Computed values

Q: What does DFT (r2SCAN) give for Ba3La4S9 (space group No. 146)?
A: The formation enthalpy is -2.43 eV atom⁻¹.

Q: What does hybrid DFT (HSE06) give for Mg5Cu (space group P-62m) (remark: doubtful: it includes the strain energy of another functional's geometry)?
A: The formation enthalpy is 0.02 eV atom⁻¹.